compound; space group; case; functional; remark; result
Ba₂In₆Cd; P3̄m1, trigonal; -; PBEsol; -; V/N 28.4 Å³/atom
C4H5N3O5; P-1; at 1 GPa; LDA; doubtful; CBM effective mass 4.92 m₀